Simulation summary

Formula, Symmetry, System, measured, Functional, Remark, Result
ZnPt₅, P4/mmm, "(101) facet, film 10.7 angstroms in thickness", -, vdW-DF3-opt2, doubtful, average DOS within approximately ±0.2 eV of the Fermi level 1.198 states/eV per atom
Ag3NbS4, P-43m, -, -, HSE06, -, theoretical maximum gap around the Fermi energy 2.607 eV; theoretical occupied-unoccupied gap 2.607 eV
Zn₂RuY, I4/mmm, -, -, r²SCAN, -, volume per atom 16.7 Å^3/atom
Y₆C₃Se₂, C2/m, "neutral Bᵢ, periodic cell with 33 atoms", -, GGA-PBEsol, -, average DOS within approximately ±0.4 eV of the Fermi level 0.445 states/eV per atom
InSc₂YN, P2/m, "Ti_Sc, 1 in every 12 substituted", -, optB88-vdW, -, average DOS within approximately ±0.4 eV of the Fermi level 0.536 states/eV per atom
Zn₃Cu₂Au₃, P6̄2m, "(101̄0) facet, film 18.1 angstroms in thickness", -, vdW-DF3-opt1, "doubtful: the k-mesh, or the interpolation on it, may be too coarse", work function Φ 4.75 eV
Ba3Pb5, Cmcm, "(100) surface, 11.1 Å film", -, r²SCAN, -, average DOS within approximately ±0.2 eV of the Fermi level 0.508 states/eV per atom
Bi₄Y₅Se, I4/m, "(110) facet, film 20.6 angstroms in thickness", -, HSE06, -, theoretical band gap E_g 0.00 eV
Ga₄Pd₃PtBa₂, C222, "Ag_Pd (5-fold site), 1 in every 9 substituted", -, PET-OMat-S (machine-learned potential), -, ΔE_sub 0.99 eV
Ba4SnTe3S12, Pm, -, -, HSEsol, doubtful: the result may have an error that comes from the set-up or the analysis, reflectance (589 nm) 32.27 %; refractive index n (λ = 589 nm) 3.585; absorption index k at 589 nm 0.387; refractive index n (λ = 193 nm) 1.938; absorption index k at 193 nm 1.931
SrY2Ni4Ga2, C2/m, -, -, r2SCAN+rVV10, -, formation energy -0.47 eV atom⁻¹
Bi₂Se₃, P3̄m1, -, "Bi2Se3 (tetradymite, R-3m): band gap = 0.27 eV (298 K)", HSE06+D3, -, theoretical band gap E_g 1.11 eV
SnAg₃La₄, I4/mmm, "Al_Sn, 1 in every 4 substituted", -, r²SCAN, -, length of lattice vector a 5.434 Å; lattice parameter c 15.47 Å; average distance from the impurity site to the 8 nearest atoms 3.300 Å; ΔV_atom/V_atom -0.660 %
Y3Cu2Ga7, C2/m, "Al substituting for Ga (7-fold site), 1 in 21", -, HSE06, doubtful: it includes the strain energy of another functional's geometry, ΔE_sub -0.03 eV
TaO, Pm3̄m, "(110) facet, film 15.8 angstroms in thickness", -, r²SCAN, -, work function Φ 3.39 eV
AlVSc₂O₆, R3, "Zr_V, 1 in every 4 substituted", -, GGA-PBEsol, -, average DOS within approximately ±0.4 eV of the Fermi level 0.280 states/eV per atom; spin polarisation in the vicinity of the Fermi level 99.99 %; net spin magnetic moment per cell 7 Bohr magnetons; largest local magnetic moment (spin contribution) 1.675 Bohr magnetons